First-principles data

When valence-band holes in ThSe₂ (Pnma, no. 62) is calculated with r2SCAN + SOC (remark: The undoped crystal's own electrons and holes change the coefficient by 10 μV/K or more up to 10¹⁸ per cm³ at 900 K, and the second set's often at heavier doping and lower temperature too. Those values hang on the gap, and on giving electrons and holes the same relaxation time. r2SCAN usually makes a gap too narrow. HSE06 gives these bands a gap of 1.03 eV), the highest power factor over relaxation time (300 K) is 9.2 ×10¹⁰ W/(m K² s), the highest power factor over relaxation time (600 K) is 27 ×10¹⁰ W/(m K² s) and the highest power factor over relaxation time (900 K) is 45 ×10¹⁰ W/(m K² s).